Relaxed structures from a DFT study of Al on Ga's site near the interface of Al2O3 on GaN(0001)

They can include metastable forms and reference structures, such as a clean host or a free molecule. Learned potentials proposed many of the starting structures, and made any amorphous part.

A periodic cell (Al53Ga74H4N75O79, charge -1, net moment 1 μB), relaxed in r2SCAN:
285
Lattice="11.4785 0 0 -0.4415 11.47 0 -0.3313 -0.3754 23.6772" pbc="T T T"
N 7.863 5.5 0.032
N 0.794 10.089 0.028
N 8.741 2.459 0.104
N 2.524 4.008 0.078
N 10.955 4.789 0.124
N 6.964 8.556 0.147
N 6.54 0.175 0.226
N 0.336 1.689 0.186
N 4.748 6.267 0.165
N 1.685 7.063 0.246
N 3.906 9.367 0.189
N 10.046 7.835 0.286
N 9.156 10.89 0.282
Ga 5.16 1.486 0.672
Ga 2.158 2.195 0.703
Ga 7.355 3.74 0.674
Ga 2.543 10.629 0.747
Ga 10.475 3.01 0.769
Ga 4.312 4.47 0.752
Ga 1.225 5.247 0.807
Ga 9.576 6.008 0.807
Ga 6.556 6.752 0.773
Ga 3.48 7.574 0.822
Ga 0.344 8.359 0.831
Ga 5.671 9.831 0.828
Ga 10.969 11.338 0.8
Ga 8.3 0.734 0.85
Ga 8.686 9.084 0.889
N 5.184 1.445 2.659
N 2.111 2.205 2.67
N 10.502 2.974 2.718
N 7.395 3.732 2.67
N 4.307 4.492 2.71
N 1.227 5.27 2.746
N 6.529 6.79 2.73
N 2.537 10.624 2.71
N 10.956 11.374 2.741
N 8.287 0.694 2.774
N 9.612 6.021 2.755
N 3.434 7.565 2.757
N 0.354 8.333 2.762
N 8.725 9.091 2.81
N 5.65 9.857 2.761
Ga 3.431 0.939 3.344
Ga 5.64 3.217 3.335
Ga 6.507 0.189 3.369
Ga 0.354 1.699 3.361
Ga 8.726 2.487 3.372
Ga 2.548 3.979 3.362
Ga 10.941 4.75 3.389
Ga 7.839 5.501 3.364
Ga 4.761 6.275 3.361
Ga 1.669 7.05 3.405
Ga 10.063 7.806 3.402
Ga 6.957 8.57 3.409
Ga 3.87 9.36 3.374
Ga 0.794 10.11 3.413
Ga 9.179 10.887 3.401
N 6.517 0.181 5.318
N 3.419 0.932 5.303
N 0.348 1.685 5.318
N 8.739 2.47 5.327
N 5.642 3.224 5.295
N 2.537 3.989 5.32
N 10.941 4.746 5.341
N 7.85 5.521 5.315
N 4.752 6.292 5.313
N 3.868 9.356 5.324
N 9.184 10.88 5.347
N 1.63 7.075 5.358
N 10.106 7.819 5.358
N 6.972 8.586 5.35
N 0.773 10.059 5.362
Ga 4.313 4.499 5.93
Ga -0.085 -0.094 5.993
Ga 8.288 0.681 5.966
Ga 5.183 1.446 5.952
Ga 2.102 2.203 5.976
Ga 10.508 2.959 5.981
Ga 7.407 3.739 5.956
Ga 1.221 5.27 5.988
Ga 9.616 6.029 5.967
Ga 6.527 6.795 5.954
Ga 3.421 7.569 5.953
Al 0.344 8.32 5.983
Ga 8.755 9.088 5.976
Ga 5.636 9.869 5.963
Ga 2.537 10.623 5.975
N 8.289 0.669 7.92
N 5.172 1.45 7.9
N 2.095 2.199 7.938
N 10.515 2.949 7.943
N 7.411 3.739 7.908
N 4.312 4.511 7.875
N 9.605 6.02 7.919
N 6.538 6.814 7.899
N 3.423 7.574 7.903
N 0.345 8.312 7.888
N 8.764 9.09 7.928
N 5.631 9.882 7.911
N 2.531 10.628 7.925
N -0.077 -0.097 7.95
N 1.214 5.26 7.96
Ga 8.735 2.451 8.545
Ga 5.631 3.233 8.51
Ga 2.567 3.978 8.543
Ga 4.764 6.3 8.49
Ga 6.977 8.617 8.517
Ga 3.862 9.363 8.54
Ga 6.508 0.204 8.56
Ga 3.42 0.93 8.584
Ga 0.347 1.667 8.629
Ga 10.903 4.746 8.579
Ga 7.841 5.529 8.559
Ga 1.668 7.06 8.566
Ga 10.072 7.789 8.576
Ga 0.786 10.075 8.602
Ga 9.191 10.88 8.579
N 5.628 3.253 10.441
N 4.777 6.322 10.416
N 6.482 0.252 10.512
N 3.397 0.924 10.543
N 8.737 2.451 10.487
N 2.599 3.974 10.508
N 7.812 5.534 10.526
N 10.071 7.754 10.536
N 6.987 8.667 10.452
N 3.852 9.375 10.484
N 9.214 10.887 10.528
N 0.343 1.633 10.63
N 10.873 4.742 10.559
N 1.692 7.03 10.557
N 0.799 10.015 10.573
Ga 1.222 5.216 10.999
Ga 10.474 2.927 11.142
Ga 7.391 3.72 11.052
Ga 4.373 4.56 11.071
Ga 6.508 6.871 11.068
Ga 3.483 7.587 11.085
Ga 8.774 9.109 11.086
Ga 5.63 9.924 11.061
Ga 8.277 0.668 11.18
Ga 5.139 1.523 11.178
Ga 2.119 2.212 11.198
Ga 2.534 10.611 11.204
Ga 9.535 6.02 11.272
Ga 0.338 8.237 11.252
Ga -0.512 11.269 11.293
H 8.305 0.612 12.715
O 1.105 5.028 12.838
O 6.574 7.387 12.836
O 7.314 3.37 12.882
O 4.773 4.785 12.92
O 3.873 7.512 12.893
O 9.071 8.964 12.922
O 5.334 10 12.881
O 4.773 1.948 12.96
O 1.836 2.451 13.042
O 10.397 3.002 13.089
O 9.025 6.136 13.14
O -0.25 10.704 13.095
O 2.555 10.839 13.095
O 0.221 7.856 13.17
Al 5.604 3.319 13.746
Al 8.133 7.676 13.656
Al 0.517 3.585 13.786
Al 5.288 8.386 13.804
Al 8.731 2.907 13.883
Al 4.022 6.07 13.919
Al 0.836 6.379 13.933
Al 4.165 10.898 13.938
Al 10.567 9.201 14.065
Al 1.13 11.142 14.298
Al 2.859 2.403 14.51
O 8.651 1.338 14.756
O -0.292 5.241 14.83
O 2.421 6.202 14.766
Al 9.337 5.742 14.913
O 6.963 8.624 14.855
O 5.535 0.471 15.014
O 4.119 3.609 15
O 4.246 9.424 14.975
O 5.076 6.861 15.065
O 9.648 7.63 15.107
O 0.417 0.791 15.163
O 3.046 0.753 15.224
O 6.643 2.982 15.234
O 8.972 4.022 15.185
O 0.715 9.636 15.237
O 9.441 10.248 15.216
Al 10.145 0.505 15.361
O 1.368 3.149 15.356
Al 7.021 1.179 15.592
O 7.523 5.944 15.659
Al 7.959 9.643 15.941
Al 6.497 7.322 16.125
Al 7.459 4.224 16.293
Al 4.496 0.846 16.5
Al 2.415 6.494 16.513
Al 0.63 1.974 16.625
Al -0.164 5.065 16.631
O 7.252 11.095 16.558
Al 4.344 3.968 16.728
Al 4.066 9.161 16.663
O 10.329 1.436 16.838
O 2.581 8.22 16.849
O 0.744 6.49 16.921
Al 0.977 9.116 16.892
O 9.725 5.831 16.961
Al 9.621 7.617 17.02
O 7.969 8.277 17.084
O 6.145 1.442 17.21
O 3.816 2.374 17.287
O 5.327 8.06 17.35
O 5.921 4.527 17.375
O 3.231 5.221 17.416
O 10.769 8.908 17.437
O -0.019 3.55 17.502
O 3.975 10.757 17.46
O 8.505 3.821 17.773
Al 9.568 2.463 18.02
Al 7.148 0.371 18.079
O 1.504 1.39 18.108
O 1.557 9.864 18.475
Al 9.059 5.365 18.694
O 8.495 1.194 18.754
Al 3.307 2.329 18.978
O 9.697 7.233 19.003
Al 5.07 7.683 19.064
Al 10.264 9.303 19.121
Al 1.528 -0.015 19.206
Al 5.892 4.645 19.205
O 2.131 3.682 19.338
O 8.674 10.127 19.343
O 5.904 10.801 19.252
O -0.634 11.021 19.311
Al 0.309 3.475 19.383
O 10.71 4.968 19.434
Al 2.928 5.324 19.374
O 4.647 6.017 19.419
O 3.745 8.818 19.417
Al 4.088 10.659 19.36
O 10.566 2.2 19.501
O 1.678 6.647 19.464
O 3.394 0.61 19.596
Al 9.859 0.505 19.677
O 4.807 3.278 19.672
O 7.537 5.215 19.703
Al 1.944 8.452 19.65
Al -0.193 6.67 19.812
O 6.498 8.098 19.935
Al 7.11 9.691 19.866
O 0.117 8.506 20.075
O 1.579 -0.276 21.133
O 6.733 2.094 21.332
O 0.535 3.633 21.305
O 3.046 5.135 21.298
O 3.976 10.625 21.321
O 9.318 0.63 21.407
O 3.397 2.289 21.542
O 5.806 4.779 21.523
O 2.041 8.657 21.468
Al 5.239 2.944 21.56
O 8.965 3.86 21.575
O 10.782 6.319 21.551
O 7.24 9.762 21.633
Al 3.162 0.461 21.68
Al 7.604 5.136 21.653
O 8.021 6.925 21.72
O 4.827 7.646 21.738
O 10.022 9.265 21.727
Al 0.475 9.596 21.765
Al 8.346 2.136 21.896
Al 2.231 3.647 21.872
Al 10.608 4.522 21.925
Al 6.63 8.072 21.891
Al 4.476 5.9 21.984
Al 3.664 9.008 22.016
Al 9.629 7.528 22.14
Al 8.763 10.481 22.145
H -0.016 1.29 22.841
H 6.244 -0.231 22.882
H 1.352 6.713 22.903
N 3.092 0.512 23.646
N 5.259 2.868 23.638

A periodic cell (Al53Ga74H4N75O79), relaxed in r2SCAN:
285
Lattice="11.4785 0 0 -0.4415 11.47 0 -0.3313 -0.3754 23.6772" pbc="T T T"
N 7.862 5.5 0.041
N 0.794 10.09 0.037
N 8.74 2.459 0.111
N 2.524 4.008 0.084
N 10.954 4.788 0.128
N 6.539 0.174 0.233
N 0.336 1.688 0.194
N 4.747 6.267 0.172
N 6.964 8.556 0.153
N 3.905 9.367 0.193
N 1.684 7.064 0.253
N 10.045 7.834 0.292
N 9.156 10.89 0.287
Ga 5.159 1.486 0.675
Ga 2.158 2.196 0.705
Ga 7.355 3.74 0.676
Ga 2.543 10.629 0.748
Ga 10.475 3.01 0.771
Ga 4.312 4.47 0.754
Ga 1.224 5.246 0.807
Ga 9.576 6.007 0.808
Ga 6.556 6.752 0.774
Ga 3.48 7.574 0.823
Ga 0.342 8.359 0.833
Ga 5.67 9.83 0.828
Ga 10.968 11.337 0.802
Ga 8.3 0.734 0.852
Ga 8.686 9.084 0.889
N 5.185 1.444 2.665
N 2.112 2.205 2.675
N 10.503 2.973 2.722
N 7.396 3.731 2.676
N 4.307 4.492 2.716
N 1.228 5.269 2.749
N 6.53 6.789 2.734
N 2.538 10.623 2.714
N 10.956 11.374 2.745
N 8.288 0.694 2.778
N 9.613 6.02 2.759
N 3.434 7.564 2.761
N 0.354 8.332 2.765
N 8.726 9.09 2.813
N 5.65 9.857 2.764
Ga 3.431 0.938 3.344
Ga 5.64 3.217 3.334
Ga 6.508 0.188 3.369
Ga 0.354 1.698 3.361
Ga 8.727 2.487 3.372
Ga 2.548 3.979 3.363
Ga 10.942 4.75 3.389
Ga 7.84 5.501 3.363
Ga 4.761 6.275 3.36
Ga 1.669 7.049 3.404
Ga 10.064 7.806 3.401
Ga 6.958 8.569 3.408
Ga 3.87 9.359 3.373
Ga 0.795 10.109 3.413
Ga 9.179 10.886 3.4
N 6.518 0.182 5.318
N 3.419 0.933 5.304
N 0.348 1.686 5.319
N 8.74 2.47 5.327
N 5.643 3.224 5.295
N 2.536 3.989 5.321
N 10.942 4.746 5.342
N 7.851 5.521 5.315
N 4.753 6.293 5.313
N 6.973 8.586 5.349
N 3.868 9.357 5.324
N 9.185 10.881 5.347
N 1.631 7.073 5.358
N 10.107 7.819 5.357
N 0.774 10.06 5.362
Ga 5.184 1.446 5.949
Ga 4.314 4.5 5.928
Ga -0.084 -0.095 5.992
Ga 8.289 0.681 5.963
Ga 2.102 2.202 5.975
Ga 10.51 2.959 5.98
Ga 7.408 3.739 5.954
Ga 1.222 5.269 5.987
Ga 9.616 6.03 5.965
Ga 6.528 6.796 5.952
Ga 3.422 7.569 5.951
Al 0.345 8.319 5.982
Ga 8.756 9.088 5.974
Ga 5.637 9.869 5.96
Ga 2.538 10.623 5.973
N -0.074 -0.097 7.947
N 8.292 0.669 7.915
N 5.174 1.45 7.895
N 2.096 2.2 7.935
N 10.518 2.949 7.941
N 7.414 3.739 7.903
N 4.313 4.51 7.871
N 9.607 6.02 7.915
N 6.54 6.813 7.895
N 3.425 7.573 7.9
N 0.347 8.312 7.886
N 8.766 9.089 7.923
N 5.633 9.881 7.906
N 2.533 10.628 7.922
N 1.216 5.259 7.959
Ga 8.737 2.45 8.542
Ga 5.634 3.233 8.505
Ga 2.57 3.978 8.541
Ga 4.767 6.3 8.488
Ga 6.979 8.616 8.514
Ga 3.864 9.363 8.538
Ga 6.511 0.203 8.555
Ga 3.421 0.93 8.582
Ga 0.349 1.666 8.628
Ga 10.903 4.746 8.577
Ga 7.843 5.528 8.556
Ga 1.67 7.061 8.564
Ga 10.074 7.789 8.574
Ga 0.788 10.074 8.601
Ga 9.194 10.879 8.576
N 5.631 3.254 10.432
N 4.779 6.321 10.41
N 6.989 8.666 10.446
N 6.486 0.251 10.503
N 3.398 0.926 10.538
N 8.739 2.452 10.48
N 2.6 3.976 10.503
N 7.814 5.534 10.519
N 10.073 7.754 10.53
N 3.853 9.376 10.478
N 9.217 10.887 10.522
N 0.346 1.635 10.625
N 10.875 4.743 10.552
N 1.694 7.032 10.55
N 0.801 10.016 10.568
Ga 7.392 3.72 11.049
Ga 1.224 5.218 10.998
Ga 10.475 2.928 11.141
Ga 4.376 4.558 11.068
Ga 6.51 6.87 11.068
Ga 3.487 7.588 11.082
Ga 8.775 9.109 11.085
Ga 5.633 9.923 11.059
Ga 8.28 0.668 11.177
Ga 5.145 1.522 11.169
Ga 2.123 2.214 11.201
Ga 0.339 8.238 11.249
Ga 2.537 10.612 11.202
Ga 9.536 6.022 11.269
Ga -0.51 11.269 11.292
H 8.313 0.611 12.711
O 1.104 5.034 12.832
O 6.581 7.388 12.832
O 4.789 1.939 12.946
O 7.317 3.373 12.874
O 4.771 4.781 12.912
O 3.877 7.51 12.886
O 9.076 8.964 12.916
O 5.335 10 12.875
O 1.837 2.458 13.041
O 10.396 3.007 13.079
O 9.034 6.135 13.13
O -0.247 10.709 13.089
O 2.557 10.839 13.087
O 0.226 7.858 13.159
Al 5.604 3.314 13.742
Al 8.139 7.676 13.657
Al 0.512 3.594 13.787
Al 5.293 8.387 13.803
Al 8.729 2.907 13.883
Al 4.026 6.07 13.915
Al 0.839 6.383 13.934
Al 4.167 10.902 13.935
Al 10.57 9.204 14.065
Al 1.133 11.143 14.3
Al 2.846 2.405 14.52
O 8.654 1.336 14.75
O -0.288 5.239 14.825
O 2.426 6.202 14.76
Al 9.341 5.74 14.909
O 6.966 8.625 14.85
O 5.536 0.473 15.011
O 4.119 3.604 14.993
O 4.249 9.426 14.97
O 5.08 6.862 15.059
O 9.65 7.628 15.099
O 3.046 0.75 15.216
O 0.418 0.789 15.168
O 6.649 2.982 15.226
O 8.977 4.021 15.182
O 0.713 9.631 15.23
O 9.442 10.248 15.212
Al 10.145 0.505 15.365
O 1.36 3.151 15.357
Al 7.024 1.179 15.59
O 7.528 5.946 15.649
Al 7.96 9.644 15.94
Al 6.5 7.322 16.122
Al 7.462 4.226 16.287
Al 4.499 0.846 16.498
Al 2.42 6.497 16.508
Al 0.626 1.978 16.631
Al -0.16 5.069 16.63
O 7.255 11.098 16.558
Al 4.343 3.969 16.723
Al 4.07 9.164 16.66
O 10.327 1.442 16.84
O 2.586 8.223 16.845
O 0.745 6.501 16.904
Al 0.977 9.109 16.889
O 9.729 5.83 16.959
Al 9.621 7.616 17.018
O 7.97 8.276 17.08
O 6.147 1.445 17.207
O 3.814 2.374 17.279
O 5.328 8.06 17.348
O 5.921 4.53 17.367
O 3.229 5.22 17.413
O 10.768 8.909 17.434
O -0.013 3.557 17.506
O 3.976 10.759 17.46
O 8.503 3.823 17.772
Al 9.561 2.463 18.025
Al 7.146 0.372 18.079
O 1.509 1.395 18.113
O 1.555 9.861 18.475
Al 9.058 5.365 18.695
O 8.493 1.193 18.76
Al 3.296 2.325 18.967
O 9.696 7.23 19.003
Al 5.07 7.683 19.063
Al 10.265 9.306 19.118
Al 1.528 -0.016 19.207
Al 5.89 4.642 19.196
O 2.131 3.682 19.346
O 5.903 10.802 19.254
O -0.634 11.024 19.311
Al 0.307 3.476 19.386
O 10.705 4.966 19.447
Al 2.926 5.325 19.375
O 4.646 6.016 19.421
O 3.744 8.818 19.424
O 8.676 10.126 19.355
Al 4.088 10.659 19.36
O 10.563 2.201 19.504
O 1.673 6.647 19.462
O 3.392 0.61 19.602
Al 9.859 0.506 19.681
O 4.804 3.277 19.67
O 7.533 5.211 19.705
Al 1.941 8.451 19.652
Al -0.197 6.671 19.817
O 6.495 8.1 19.94
Al 7.108 9.693 19.869
O 0.112 8.508 20.08
O 1.577 -0.275 21.139
O 6.729 2.091 21.344
O 0.534 3.629 21.313
O 3.043 5.138 21.305
O 3.975 10.626 21.328
O 9.32 0.632 21.415
O 5.803 4.776 21.535
O 2.038 8.655 21.473
O 3.401 2.29 21.555
Al 5.236 2.944 21.555
O 8.961 3.86 21.583
O 10.782 6.321 21.559
O 7.238 9.762 21.64
Al 3.162 0.461 21.68
Al 7.6 5.134 21.651
O 8.019 6.923 21.727
O 4.827 7.646 21.747
O 10.023 9.265 21.741
Al 0.473 9.595 21.766
Al 8.345 2.136 21.9
Al 2.232 3.647 21.872
Al 10.606 4.522 21.923
Al 6.629 8.072 21.891
Al 4.475 5.899 21.987
Al 3.662 9.007 22.015
Al 9.627 7.528 22.144
Al 8.762 10.48 22.146
H -0.016 1.29 22.85
H 6.243 -0.231 22.889
H 1.351 6.714 22.909
N 3.091 0.513 23.655
N 5.259 2.867 23.651

A periodic cell (Al53Ga74H4N75O79, charge +1, net moment 1 μB), relaxed in r2SCAN:
285
Lattice="11.4785 0 0 -0.4415 11.47 0 -0.3313 -0.3754 23.6772" pbc="T T T"
N 7.86 5.5 0.045
N 0.793 10.09 0.038
N 8.738 2.461 0.112
N 2.523 4.008 0.082
N 10.951 4.79 0.125
N 6.538 0.175 0.233
N 0.334 1.689 0.193
N 4.747 6.267 0.173
N 6.963 8.556 0.155
N 3.903 9.367 0.192
N 1.683 7.064 0.253
N 10.043 7.835 0.294
N 9.154 10.891 0.288
Ga 5.156 1.486 0.669
Ga 2.157 2.196 0.697
Ga 7.352 3.741 0.67
Ga 4.309 4.47 0.748
Ga 2.541 10.628 0.742
Ga 8.299 0.735 0.847
Ga 10.473 3.012 0.764
Ga 1.222 5.246 0.799
Ga 9.575 6.008 0.803
Ga 6.553 6.752 0.77
Ga 3.479 7.575 0.817
Ga 0.34 8.359 0.828
Ga 5.668 9.83 0.823
Ga 10.966 11.337 0.796
Ga 8.684 9.085 0.885
N 5.184 1.442 2.666
N 2.112 2.204 2.673
N 10.503 2.973 2.721
N 7.396 3.731 2.677
N 4.306 4.491 2.715
N 1.228 5.268 2.747
N 6.53 6.788 2.734
N 2.538 10.622 2.713
N 10.957 11.373 2.744
N 8.288 0.694 2.778
N 9.614 6.019 2.759
N 3.434 7.563 2.76
N 0.355 8.331 2.765
N 8.726 9.09 2.813
N 5.649 9.856 2.763
Ga 3.431 0.935 3.34
Ga 5.641 3.215 3.33
Ga 6.509 0.186 3.365
Ga 0.355 1.697 3.357
Ga 8.729 2.486 3.368
Ga 2.548 3.977 3.358
Ga 10.943 4.749 3.386
Ga 7.842 5.5 3.359
Ga 4.762 6.273 3.356
Ga 1.67 7.047 3.401
Ga 10.065 7.805 3.397
Ga 6.959 8.568 3.404
Ga 3.87 9.357 3.369
Ga 0.795 10.107 3.409
Ga 9.181 10.885 3.396
N 6.518 0.182 5.316
N 3.418 0.932 5.302
N 0.348 1.686 5.317
N 8.741 2.47 5.325
N 5.643 3.224 5.293
N 2.536 3.987 5.319
N 10.943 4.746 5.34
N 7.852 5.521 5.313
N 4.753 6.292 5.311
N 6.973 8.587 5.347
N 3.868 9.356 5.322
N 9.185 10.881 5.345
N 1.631 7.072 5.357
N 10.106 7.819 5.356
N 0.773 10.061 5.361
Ga 5.182 1.446 5.947
Ga 4.312 4.501 5.926
Ga -0.084 -0.093 5.992
Ga 8.288 0.682 5.961
Ga 2.101 2.203 5.975
Ga 10.51 2.961 5.98
Ga 7.407 3.74 5.952
Ga 1.221 5.27 5.988
Ga 9.616 6.032 5.965
Ga 6.527 6.797 5.95
Ga 3.42 7.569 5.95
Al 0.343 8.32 5.982
Ga 8.755 9.089 5.972
Ga 5.635 9.869 5.958
Ga 2.535 10.623 5.973
N -0.071 -0.099 7.946
N 8.295 0.667 7.912
N 5.175 1.448 7.892
N 2.097 2.198 7.934
N 10.522 2.947 7.94
N 7.417 3.737 7.899
N 4.314 4.508 7.868
N 9.609 6.018 7.914
N 6.542 6.811 7.892
N 3.427 7.571 7.897
N 0.349 8.309 7.886
N 8.768 9.088 7.921
N 5.633 9.879 7.903
N 2.534 10.626 7.92
N 1.218 5.257 7.957
Ga 8.741 2.448 8.545
Ga 5.638 3.23 8.506
Ga 2.573 3.975 8.546
Ga 4.77 6.297 8.491
Ga 6.983 8.612 8.517
Ga 3.866 9.359 8.54
Ga 6.515 0.199 8.557
Ga 3.424 0.926 8.586
Ga 0.352 1.663 8.635
Ga 10.907 4.744 8.582
Ga 7.847 5.525 8.56
Ga 1.673 7.058 8.569
Ga 10.077 7.786 8.579
Ga 0.79 10.07 8.607
Ga 9.198 10.876 8.58
N 5.633 3.253 10.427
N 4.782 6.319 10.409
N 6.99 8.666 10.444
N 6.49 0.249 10.498
N 3.4 0.924 10.536
N 8.743 2.449 10.479
N 2.602 3.974 10.503
N 7.816 5.533 10.517
N 1.696 7.031 10.549
N 10.075 7.752 10.531
N 3.854 9.374 10.475
N 9.221 10.884 10.522
N 0.348 1.633 10.626
N 10.877 4.742 10.552
N 0.802 10.013 10.568
Ga 1.224 5.218 11.006
Ga 10.476 2.928 11.15
Ga 7.393 3.72 11.053
Ga 4.377 4.556 11.074
Ga 6.51 6.869 11.075
Ga 3.487 7.587 11.088
Ga 8.774 9.109 11.094
Ga 5.632 9.923 11.066
Ga 8.281 0.669 11.182
Ga 5.147 1.522 11.172
Ga 2.125 2.213 11.211
Ga 2.536 10.611 11.21
Ga 9.536 6.022 11.28
Ga 0.339 8.237 11.26
Ga -0.509 11.27 11.303
H 8.318 0.601 12.713
O 1.104 5.036 12.833
O 6.586 7.392 12.832
O 4.791 1.94 12.939
O 7.319 3.366 12.87
O 4.778 4.782 12.91
O 3.882 7.509 12.885
O 9.079 8.962 12.917
O 5.331 10.003 12.875
O 1.836 2.461 13.043
O 10.396 3.009 13.079
O 9.036 6.133 13.13
O -0.245 10.71 13.09
O 2.555 10.836 13.086
O 0.228 7.856 13.157
Al 5.605 3.311 13.746
Al 8.143 7.676 13.668
Al 0.509 3.6 13.796
Al 5.296 8.39 13.81
Al 8.727 2.907 13.889
Al 4.031 6.069 13.918
Al 0.843 6.384 13.941
Al 4.162 10.905 13.942
Al 10.571 9.204 14.076
Al 1.133 11.141 14.309
Al 2.842 2.404 14.528
O 8.656 1.332 14.745
O -0.284 5.234 14.825
O 2.432 6.2 14.759
Al 9.344 5.739 14.915
O 6.966 8.628 14.851
O 5.539 0.477 15.009
O 4.12 3.603 14.988
O 4.249 9.428 14.971
O 5.085 6.865 15.058
O 9.651 7.629 15.097
O 3.051 0.743 15.208
O 0.42 0.786 15.178
O 6.656 2.983 15.222
O 8.979 4.022 15.184
O 0.71 9.623 15.228
O 9.441 10.25 15.214
Al 10.146 0.506 15.371
O 1.36 3.149 15.359
Al 7.028 1.179 15.591
O 7.531 5.949 15.645
Al 7.959 9.648 15.943
Al 6.503 7.324 16.126
Al 7.461 4.229 16.286
Al 4.504 0.847 16.499
Al 2.425 6.502 16.507
Al 0.624 1.984 16.638
Al -0.153 5.077 16.633
O 7.257 11.103 16.561
Al 4.34 3.971 16.72
Al 4.073 9.168 16.662
O 10.324 1.456 16.84
O 2.592 8.225 16.846
O 0.744 6.522 16.884
Al 0.975 9.095 16.888
O 9.732 5.831 16.959
Al 9.62 7.616 17.022
O 7.969 8.276 17.081
O 6.148 1.45 17.206
O 3.81 2.374 17.27
O 5.329 8.062 17.349
O 5.918 4.534 17.36
O 3.222 5.218 17.413
O 10.763 8.911 17.434
O 0 3.569 17.511
O 3.977 10.762 17.461
O 8.499 3.828 17.773
Al 9.55 2.464 18.031
Al 7.142 0.375 18.081
O 1.514 1.402 18.12
O 1.553 9.859 18.474
Al 9.056 5.367 18.697
O 8.489 1.194 18.765
Al 3.283 2.321 18.955
O 9.693 7.227 19.003
Al 5.069 7.683 19.063
Al 10.266 9.313 19.115
Al 1.528 -0.018 19.206
Al 5.886 4.642 19.187
O 5.902 10.803 19.256
O -0.634 11.03 19.307
Al 0.305 3.477 19.387
O 2.13 3.682 19.357
Al 2.922 5.326 19.374
O 4.644 6.016 19.422
O 3.744 8.818 19.431
O 8.678 10.128 19.365
Al 4.088 10.66 19.361
O 10.559 2.205 19.503
O 10.699 4.965 19.459
O 1.666 6.648 19.456
O 3.391 0.61 19.605
Al 9.859 0.509 19.684
O 4.801 3.276 19.665
O 7.527 5.212 19.705
Al 1.939 8.451 19.651
Al -0.201 6.674 19.82
O 6.493 8.1 19.942
Al 7.107 9.694 19.87
O 0.108 8.512 20.082
O 1.575 -0.277 21.14
O 6.724 2.086 21.349
O 0.53 3.625 21.317
O 3.038 5.143 21.307
O 3.976 10.627 21.331
O 9.321 0.635 21.419
Al 5.232 2.943 21.541
O 5.8 4.772 21.54
O 2.034 8.651 21.475
O 3.404 2.291 21.561
O 8.955 3.861 21.584
Al 7.596 5.134 21.641
O 10.783 6.324 21.564
O 7.234 9.763 21.643
Al 3.162 0.462 21.672
O 8.016 6.921 21.731
O 10.022 9.266 21.749
O 4.827 7.645 21.752
Al 0.47 9.594 21.761
Al 8.342 2.136 21.895
Al 2.231 3.646 21.862
Al 10.602 4.524 21.912
Al 6.627 8.072 21.886
Al 4.474 5.899 21.982
Al 3.66 9.007 22.008
Al 9.624 7.529 22.142
Al 8.76 10.481 22.142
H -0.018 1.291 22.849
H 6.241 -0.23 22.889
H 1.35 6.714 22.909
N 3.09 0.512 23.655
N 5.258 2.867 23.656
